Task: estimate the DD-r²SCANH with spin-orbit coupling result for CaHfF6 (Fm-3m).
Answer: excess of the least direct gap over the band gap by DD-r2SCANH 0.00 eV

Q: What does DD-r²SCANH with spin-orbit coupling give for CsGaI₄ (I222, #23)?
A: The excess of the least direct gap over the band gap by DD-r2SCANH is 0.42 eV.

Task: estimate the DD-r²SCANH with spin-orbit coupling result for Cs₂SnICl₃ (Aem2, #39).
Answer: excess of the least direct gap over the band gap by DD-r2SCANH 0.02 eV

Task: estimate the DD-r²SCANH with spin-orbit coupling result for CaYAlO₄ (I4mm, #107).
Answer: excess of the least direct gap over the band gap by DD-r2SCANH 0.60 eV

Task: estimate the DD-r²SCANH with spin-orbit coupling result for CaAc₂O₃Te (C2/m, #12).
Answer: excess of the least direct gap over the band gap by DD-r2SCANH 0.00 eV

Task: estimate the DD-r²SCANH with spin-orbit coupling result for monoclinic InGaO3 (C2/m).
Answer: excess of the least direct gap over the band gap by DD-r2SCANH 0.06 eV

Task: estimate the DD-r²SCANH result for KLiMgS2 (I-4m2).
Answer: excess of the least direct gap over the band gap by DD-r2SCANH 0.27 eV

Q: What does DD-r²SCANH with spin-orbit coupling give for SrCaSeS₃ (C2, #5)?
A: The excess of the least direct gap over the band gap by DD-r2SCANH is 1.06 eV.

Task: estimate the DD-r²SCANH with spin-orbit coupling result for RbGaSn₂O₆ (C2/m, #12).
Answer: excess of the least direct gap over the band gap by DD-r2SCANH 0.07 eV

Task: estimate the DD-r²SCANH with spin-orbit coupling result for KLaS₂ (R-3m, #166).
Answer: excess of the least direct gap over the band gap by DD-r2SCANH 0.30 eV

Q: What does DD-r²SCANH with spin-orbit coupling give for rocksaline MgWN₂?
A: The excess of the least direct gap over the band gap by DD-r2SCANH is 0.58 eV.

Q: What does DD-r²SCANH with spin-orbit coupling give for BaGeF₆ (R-3m, #166)?
A: The excess of the least direct gap over the band gap by DD-r2SCANH is 0.00 eV.

Q: What does DD-r²SCANH with spin-orbit coupling give for Cs₂CaH₄ (I4/mmm, #139)?
A: The excess of the least direct gap over the band gap by DD-r2SCANH is 0.03 eV.

Q: What does DD-r²SCANH with spin-orbit coupling give for Ta(TeO₃)₂Cl (R-3m, #166)?
A: The excess of the least direct gap over the band gap by DD-r2SCANH is 0.00 eV.

Task: estimate the DD-r²SCANH with spin-orbit coupling result for CdZnO2 (I-42d).
Answer: excess of the least direct gap over the band gap by DD-r2SCANH 0.00 eV

Task: estimate the DD-r²SCANH with spin-orbit coupling result for SrMgAsH (P3m1).
Answer: excess of the least direct gap over the band gap by DD-r2SCANH 0.78 eV